DFT results

We ran HSE06, on the structure from r2SCAN, of the electrons alone, at long wavelengths on SrCoN [Cmcm] and found that its refractive index in HSE06 is 2.828 and its birefringence in HSE06 is 0.366.